First-principles data

Rb6MgF8 in Fm-3m / DFT (r2SCAN) / average volume per atom 21.8 Å³ per atom
Pb₂MnSbO₈ in C2/m / DFT (r2SCAN) / average volume per atom 12.5 Å³ per atom
RbZnNpS₃ in Cmcm / r2SCAN+rVV10 / average volume per atom 26.4 Å³ per atom
Ni₂CuAl₄ in R3̄m / DFT (r2SCAN) / average volume per atom 13.3 Å³ per atom